Computed values

Task: estimate the r²SCAN+rVV10 result for the band of the Si-N stretch of NH2 bonded to Si (4 modes per cell) at the reacting site before the step N-H* + MoO2Cl2 → N-MoO2Cl* + HCl on Si(100)-(2×1), with one NH2 and one H on each dimer, and every NH2 on the same side of the row (1.2 nm² cell).
Answer: avg. bond length (stretching bonds) 1.743 angstrom and longitudinal interatomic force constant (Cartesian IFC) of the bond 19.8 eV/Å²

Task: estimate the DD-RSH-CAM result for tantalum in an interstitial position in Ga<sub>7</sub>AlAs<sub>8</sub> (space group F-43m, cubic) (ordered alloy) (remark: a lower state may be missing; this method missed its lab check on levels).
Answer: no-phonon line energy for hole trapping by the defect in charge state +1 0.88 eV, structural relaxation energy after a defect of charge +1 captures a hole 0.11 eV, emission peak energy for radiative hole capture in charge state +1 0.77 eV and luminescence band width at room temperature for capture of a hole by the defect with charge +1 0.19 eV

Q: What does ωB97M-V/SMD//B3LYP-D4 give for the reaction of HF with Si(OH)<sub>3</sub>–OSi(OH)<sub>3</sub> (model compound for SiO<sub>2</sub>) that cleaves the Si–O linkage in aqueous solution (2 additional explicit water molecules, 1 M etchant, associative pathway, not the lowest path found) (remark: this method missed its lab check)?
A: The Δ‡G at 25 °C (greatest increase from the reactants or any preceding local minimum) is 67.5 kJ/mol.

Task: estimate the r²SCAN result for an O atom (bonded to 2 In and 1 Ga; 2.46 Å from the defect) at interstitial H (charge +1; as a hydroxyl; nearest metals In at 2.5 Å, In at 2.6 Å, In at 2.8 Å, In at 2.9 Å and Ga at 3.1 Å) in amorphous indium gallium zinc oxide with an atomic ratio of In:Ga:Zn = 2:3:1 (remark: not checked against measurements; a learned potential made the glass; without the cell's charged background, about 0.2 eV higher per unit of positive charge; with the core hole its sign may differ).
Answer: initial-state O 1s binding energy relative to the average for oxygen in the defect-free film 0.10 eV and defect-induced initial-state shift in the O 1s binding energy of the same atom 0.13 eV

Task: estimate the GGA-PBEsol result for polar orthorhombic (Pca21) Hf<sub>0.5</sub>Zr<sub>0.5</sub>O<sub>2</sub> with Ti on 12.5% of the cation sites ((111) thin film, in-plane biaxial strain 0%, one Hf<sub>14</sub>Zr<sub>14</sub>Ti<sub>4</sub>O<sub>64</sub> quasirandom supercell, homogeneous ferroelectric switching along the polar/spacer layer-exchange path) (remark: not checked against measurements; another path to the same state is lower).
Answer: polarisation switching barrier 56.5 meV per formula unit

Task: estimate the r²SCAN+rVV10 on rev-vdW-DF2 geometries result for an ordered monolayer of the silanetriol C6H8O3Si (O-H* + R-Si(OH)3 → O-Si(OH)2R* + H2O, R = phenyl) on (0001) face of 4H-SiC fully covered with OH, one on each surface Si atom (remark: not checked against measurements; on the hexagonally stacked one of this polytype's two terraces; the silanes aren't cross-linked; a small difference, which magnifies errors).
Answer: ΔE per added molecule (3.49 → 4.07 molecules/nm², ΔE < 0 favorable) 1.0 eV and ΔE per added molecule (4.07 → 4.88 molecules/nm², ΔE < 0 favorable) 3.4 eV

Q: What does r²SCAN with half a core hole give for an O atom (neighbours Ga at 1.84 Å (which has 4 O), In at 2.13 Å (5 O), In at 2.15 Å (5 O); 2.36 Å from the defect) at an O vacancy (charge 0; the missing O was bonded to 1 In, 1 Ga and 2 Zn; nearest metals Zn at 1.6 Å, Zn at 1.6 Å, In at 2.0 Å, Ga at 2.3 Å and Zn at 3.3 Å) in amorphous indium gallium zinc oxide with an atomic ratio of In:Ga:Zn = 2:1:3 (remark: such values missed their lab check; a learned potential made the glass)?
A: The chemical shift of the O K absorption edge onset vs. the same atom with the defect absent is -0.38 eV and the O K-edge XAS centroid shift vs. the same atom in the defect-free structure is -0.35 eV.

Q: What does LAK on r²SCAN geometries give for a hydroxyl's O at an O vacancy holding two H (charge +2) in amorphous In-Ga-Zn oxide (In:Ga:Zn = 1:2:1) (remark: such values missed their lab check; a learned potential made the glass; some sites include a lasting rearrangement of the glass)?
A: The average absolute ¹⁷O quadrupole coupling constant C_Q for 8 sites is 5.77 MHz, the minimum magnitude of the ¹⁷O quadrupolar coupling constant C_Q over 8 sites is 4.50 MHz, the greatest magnitude of C_Q = e²qQ/h for ¹⁷O among 8 sites is 7.13 MHz and the standard deviation (1σ) of the magnitude of the ¹⁷O quadrupolar coupling constant C_Q over 8 sites is 0.79 MHz.